Simulation summary

We ran r²SCAN on MgRh5Zn6 (#71) and found that its hyperbolic bandwidth is 0.00 eV and its mean imaginary part of the interband dielectric function from 800 to 2500 nm is 27.
When LaCo2 (#191) is calculated with r²SCAN, the σ_abs/V for a small spherical nanoparticle in water at λ = 400–700 nm is 11 μm²/μm³ and the σ_abs/V for a small spherical nanoparticle in water at λ = 700–1350 nm is 3.6 μm²/μm³.